Calculated properties

Q: What does r2SCAN+rVV10 give for the band of the symmetric Mo-Cl stretch of Cl bonded to Mo (mixed with the skeletal bend at Mo bonded to two Cl and three O; torsion of OH bonded to Si; one mode per cell) at the reacting site after the step O-MoOCl3* + H2O → O-MoOCl2(OH)* + HCl (earlier: MoOCl4 binds at O-H and loses Cl as HCl) on α-cristobalite SiO2(101) surface with 4.9 single silanol groups per nm² (cell area 1.6 nm²) (remark: not checked against measurements; the product may have lower forms; less sure, as it couples to atoms that were held)?
A: The IR intensity per cell with the field normal to the surface is 1.9 km/mol.